First-principles data

A dilute Rh solute in D022 Al₃Ti was studied in DFT (r2SCAN) (remark: it replaces Ti), where its heat of solution at saturation equals 0.91 eV and its change of volume equals -5.2 Å³ per solute atom. Within DFT (r2SCAN), a dilute Se solute in rock-salt NZr (Fm3̄m) (remark: it replaces N) is found to have a heat of solution at saturation of 3.66 eV, a change of volume of 15.9 Å³ per solute atom and a strongest binding with a neighbouring vacancy of 1.61 eV.